| crystal | space group | case | method | remark | result |
|---|---|---|---|---|---|
| reaction Ru(tmm)(CO)3* → Ru(CO)3* + tmm* on Al-terminated RuAl(100) precovered with 6.2 CH3 per nm² | - | 1.61 nm² cell, tmm: trimethylenemethane | RPBE//rev-vdW-DF2 | a lower path may have been missed; DFT didn't follow the whole path; the saddle is mainly another motion than the bond's breaking; the reactant is unbound in this method, so this means little | Ea from the adsorbed reactant 3.31 eV |
| amorphous In-Zn oxide (In:Zn = 1:2) | - | H atom (neighbours Zn at 1.61 Å (which has 3 O); nearest O at 2.52 and 2.79 Å; H at 1.54 Å) at two interstitial H from a split H2 (charge 0; as one H on metal and a hydroxyl; the metals nearest to either H are Zn at 1.6 Å, Zn at 2.4 Å, Zn at 2.4 Å, Zn at 2.5 Å and In at 2.6 Å) | LAK on r2SCAN geometries | such values missed their lab check, which had only other elements; a learned potential made the glass | electric quadrupole coupling constant C_Q of the ²H nucleus 0.055 MHz; EFG tensor asymmetry 0.24 |
| the reaction Ti(N(CH3)2)3(Cp)* → Ti(CH3NCH2)(N(CH3)2)2(Cp)* + H* on Si-terminated C54-TiSi2(111) precovered with 8.8 Cl per nm² | - | 1.82 nm² cell | r2SCAN+rVV10//rev-vdW-DF2 | the same calculation in rev-vdW-DF2 missed its lab check on clean surfaces' barriers; the surface itself rearranges; the layer rearranges into a lower form than its reference; an adsorbed state may be short-lived; counts from the reactant's rearranged layer; may include a further rebuilding of the surface; only an estimate, as no saddle converged | Ea from the adsorbed reactant 0.26 eV |
| SiH3Cl on (010)-oriented ScSi with a mixed Sc/Si terminating layer (crystal axes chosen so that c < a < b) | - | - | detailed balance with unit sticking on r2SCAN+rVV10//rev-vdW-DF2 | the same calculation in rev-vdW-DF2 missed its lab check on binding energies; some starts fell apart, so it may be short-lived | log10 k_des (s⁻¹) at 200 °C 2.1; log10 k_des (s⁻¹) at 300 °C 4.6; log10 k_des (s⁻¹) at 400 °C 6.3 |
| ruthenium (Ru) | P63/mmc | randomly placed Ta atoms on Ru sites, 12.0 per 100 lattice sites | DFT (PBEsol) | - | atomic RMSD from ideal lattice sites 0.06 Å; largest principal strain against the perfect crystal at equal volume, in any cell, uncertain by up to 2 points 0.5 % |
| Si3Ge:N (P-4m2, [N] = 2.5×10²⁰ cm⁻³, 2.08% of Ge sites) | - | ordered alloy, periodic array of neutral dopants, at the undoped r2SCAN lattice, site symmetry m, no spin-orbit coupling | TASK on r2SCAN geometries | not checked against measurements; another form is close in energy, and other methods may prefer it | N share of the CB edge 2.1 %; CBM spin splitting (minority − majority) -0.102 eV |
| 4H-silicon carbide | - | pair made of vanadium replacing silicon and sulfur replacing carbon, 4H polytype, charge 0, Cs but nearly C3v symmetry | PBEsol at r2SCAN's lattice | - | interatomic distance d_S–Si from the defect S, averaged over 3 adjacent Si atoms 2.184 Å |
| an O vacancy near the interface of orthorhombic HfO2(100) on amorphous SiO2 | - | 5.0 Å into the amorphous SiO2 from interface 1, total charge 0, reaction: Si-Si + a free H atom → Si• + H-Si, or a bridge of H | RPBE | one path at one site in one model; an end point may not be fully relaxed; may include a change elsewhere in the stack; the start is hardly a minimum; not checked against measurements | initial-state total energy relative to the neutral site and atomic H in vacuum 0.14 eV |
| bare (111)-oriented palladium surface | - | ordered monolayer of the amine C4H11N (R-NH2 → RNH2*, R = butyl), 5.09 molecules per nm², 1 per cell | rev-vdW-DF2 | this kind of calculation missed its lab check; r2SCAN+rVV10's magnetism here may be an artefact | monolayer thickness d between the uppermost atoms of the uncoated substrate and of the molecules, neglecting H 6.6 Å |
| a-InZnO (In:Zn = 1:3) | - | Zn atom (bonded to 4 O; 3.59 Å from the defect) at interstitial H (charge +1; as a hydroxyl; nearest metals Zn at 2.3 Å, Zn at 2.4 Å, In at 2.6 Å, In at 2.8 Å and In at 2.9 Å) | r2SCAN meta-GGA | not checked against measurements; a learned potential made the glass; without the cell's charged background, about 0.2 eV higher per unit of positive charge; with the core hole its sign may differ | initial-state Zn 1s binding energy relative to the average for zinc in the defect-free film -0.11 eV; initial-state Zn 1s core-level shift (CLS) from the same atom's binding energy in the pristine structure 0.20 eV |
| alpha-quartz germanium dioxide | - | titanium replacing germanium (Ti_Ge), charge +1, spin 1/2, about C1 symmetry, nucleus: Ge with 4 O at 1.73 to 1.76 Å, 4.22 Å from the atom with the most spin | HSE06 hybrid DFT | a lower, rearranged state exists; the isotropic part lacks core polarization | germanium-73 hyperfine tensor eigenvalue closest to zero 1.55 MHz; ⁷³Ge principal hyperfine coupling constant of intermediate magnitude 1.65 MHz; ⁷³Ge principal hyperfine coupling constant (largest in magnitude) 1.67 MHz |
| wurtzite gallium nitride | - | tungsten replacing gallium (W_Ga), charge +1, spin 1, about C3v symmetry, nucleus: Ga with 4 N at 1.93 to 1.98 Å, 3.24 Å from the atom with the most spin, mean of 6 alike | HSE06 hybrid DFT | the isotropic part lacks core polarization | smallest-magnitude principal value of the ⁶⁹Ga hyperfine tensor 51.5 MHz; intermediate-magnitude principal value of the ⁶⁹Ga hyperfine tensor 51.7 MHz; gallium-69 hyperfine parameter along the principal axis of strongest coupling 59.6 MHz |
| aqueous-phase reaction of OH⁻ with Ge(OH)2F-GeH3 (Ge cluster model) that breaks the Ge-Ge bond | - | 3 further explicit waters, etchant at 1 mol/L, associative path | LC-ωPBE-D3(BJ)/SMD//B3LYP-D4 | this method missed its lab check; the change with temperature is unreliable; ωB97M-V's barriers for Ge and SiGe are far above those from measured etch rates | log10 of the reaction rate per bond in 1/s from the Eyring equation at 80 °C with 1 M etchant -2.3 |
| B on Ru's site in amorphous Ru72B28 | - | mean over sites | RPBE on r2SCAN geometries | not checked against measurements; a learned potential made the glass; some hops differ from the host atom's; only 2 sites gave a value; sites were chosen for an easy hop of the host's atom | vacancy binding energy, Eb, with a neighbouring Ru vacancy (positive if attractive) 0.04 eV |
| H2* → 2 H* on Al/Ni-terminated NiAl(110) at 14.9 H nm⁻² precoverage | - | 0.94 nm² cell | harmonic transition-state theory on rev-vdW-DF2 | this method missed its lab check on clean surfaces' barriers; the layer rearranges into a higher form than its reference, and a lower one may exist; DFT didn't follow the whole path | log10 of the reverse rate coefficient in s⁻¹ per surface site at 300 °C, for unit coverages of the reacting species 8.7 |
| interstitial B diffusion along the (110) twin boundary in MnP-type NiSi | - | - | r2SCAN meta-GGA | not checked against measurements; the defect's lowest form includes an antisite, and might come apart; some host atoms leave their sites in the lowest form | Em along [001] 0.76 eV; Em along [1-10] 0.76 eV; minimum migration barrier over directions, relative to the bulk value -0.19 eV; migration barrier in the easiest direction minus the bulk's, plus the segregation energy -0.75 eV |